DFT results

Formula & Symmetry & Functional & Lowest ω_opt(Γ) (< 0 if imaginary) [cm⁻¹] \\
\hline
InAl3P3Sb & R3m & DFT (r2SCAN) & 49.31 \\